Simulation summary

compound  theory  remark  result
largely disordered AgRu/Al$_{2}$O$_{3}$, interfacial oxygen 4.5 nm⁻²  r2SCAN with HSE06 band edges  a learned potential made the glass; doubtful  p-type SBH 3.299 eV
Zr$_{0.7}$La$_{0.3}$O$_{1.59}$N$_{0.18}$/4H-SiC stack  r2SCAN with hybrid band edges  a learned potential made the glass  valence band lineup (semiconductor measured from the insulator) 1.558 eV
crystalline MoNb on amorphous HfO2 with 2 O/nm² between them  r2SCAN with HSE06 band edges  a learned potential made the glass; doubtful  p-type SBH 3.902 eV
cubic PrMg(111)/rhombohedral Bi$_{2}$Se$_{3}$(0001) interface  r2SCAN+rVV10 with HSE06 band edges  this method failed a lab check: a barrier's change between two metals on one substrate; 4f levels left out  p-type SBH 0.75 eV
crystalline NbTaN$_{2}$/Al$_{2}$O$_{3}$  r2SCAN with HSE06 band edges  a learned potential made the glass; doubtful  p-type SBH 3.713 eV
crystalline Au$_{3}$Ta/HfO$_{2}$, interfacial oxygen 2 nm⁻²  r2SCAN with HSE06 band edges  a learned potential made the glass; doubtful  p-type SBH 3.238 eV
single-layer BiOI on a RuO$_{2}$(110) electrode  r2SCAN+rVV10 with HSE06 band edges  this method failed a lab check: a barrier's change between two contacts, against spectra  p-type SBH 1.766 eV
Ba$_{3}$Ni/ZrO$_{2}$  r2SCAN with HSE06 band edges  a learned potential made the glass; doubtful  p-type SBH 4.386 eV
crystalline Ti3Nb on amorphous HfO2  r2SCAN with HSE06 band edges  a learned potential made the glass; doubtful  p-type SBH 4.269 eV
crystalline ZrC/Al$_{2}$O$_{3}$  r2SCAN with HSE06 band edges  a learned potential made the glass; doubtful  p-type SBH 3.817 eV
largely disordered BaHf/Al$_{2}$O$_{3}$  r2SCAN with HSE06 band edges  a learned potential made the glass; doubtful  p-type SBH 5.528 eV
tetragonal TiAl(101)/monoclinic Bi$_{2}$Se$_{3}$O$_{10}$(110) interface  r2SCAN+rVV10 with HSE06 band edges  this method failed a lab check: a barrier's change between two metals on one substrate  p-type SBH 3.10 eV